At the a calculation of the electrons' pair interaction (RPA screening on LDA's bands, with Morel-Anderson retardation) level, Ni2TiSc (P4/mmm) shows an effective Coulomb repulsion μ* at a phonon energy scale of 25 meV of 0.13.